DFT results

CaRhSn2 (Cmcm) by DFT (r2SCAN) => formation energy -0.70 eV per atom
Y3Se4 (I4/mmm) by DFT (r2SCAN) => bulk modulus 67 GPa